Within DFT-PBEsol, Cu3Ni3SeS5 [P3m1, no. 156] is found to have an enthalpy of formation of -0.24 eV atom⁻¹.

Within rev-vdW-DF2, PbHgS2 [R3m] is found to have an enthalpy of formation of -0.32 eV atom⁻¹.

Within DFT-PBEsol, MgAu2TiGe2 [R3m, no. 160] is found to have an enthalpy of formation of -0.37 eV atom⁻¹.

Measurements on GeO2 (P3221) find a formation enthalpy of -551 kJ/mol, or -1.904 eV/atom (hexagonal, 298 K). α-quartz germanium dioxide was studied in DFT-PBE (remark: doubtful: it includes the strain energy of another functional's geometry), where its enthalpy of formation equals -1.57 eV atom⁻¹.